Simulation summary

[MS0] H₄PbNCl₃ (R3): direction-averaged hole mass mh (harmonic mean) = 0.439 m0